Calculated properties

| formula | space group | case | method | computed largest E$_g$ near the Fermi energy [eV] | computed energy gap between occupied and unoccupied states [eV] | net magnetic moment of the simulation cell (spin only) [μB] | maximum local spin moment [μB] |
|---|---|---|---|---|---|---|---|
| PbCd3S4 | Pm | neutral Cd vacancy (site 1 of 3), 32-atom cell | HSE06 | 0.757 | 0.755 | 2 | 0.606 |